HSE06 gives La-site Zr ($\mathrm{Zr_{La}}$) in Au1 La1 S2 (#57) (site fraction 1/8) an energy of substitution of 3.29 eV.
PET-OMat-S (machine-learned potential) predicts that Ge substituting for Ga in V3GaC2 (P63/mmc) (1 in 8) has an energy of substitution of 0.03 eV.